DFT results

| Formula | Functional | Remark | Log10 of the desorption rate constant in s⁻¹ (200 °C) | Log10 of the desorption rate constant in s⁻¹ (300 °C) | Log10 of the desorption rate constant in s⁻¹ (400 °C) |
|---|---|---|---|---|---|
| PH<sub>3</sub> adspecies on the Al termination of NiAl(100) | detailed balance with unit sticking on rev-vdW-DF2 | this method missed its lab check on binding energies | 6.7 | 8.1 | 9.1 |